| compound | symmetry | method | result |
|---|---|---|---|
| Pt2Ti2Y | I4/mmm | r²SCAN | states at the Fermi level 0.76 per eV per atom |
| Bi3LuO4Cl4 | Amm2 | HSE06 | computed band gap 3.85 eV |
| IrAg2RbCl8 | P-1 | r2SCAN+rVV10 | volume 24.8 Å³/atom |
| ScCo8 | I4/mmm | r²SCAN | magnetisation 1.44 T; spin polarisation at Fermi level -53 % |